First-principles data

When an isolated sheet of trigonal WSeTe (P-3m1, trigonal) (layer count 2) is calculated with HSE06@PBE, the calculated E_g^dir is 1.985 eV.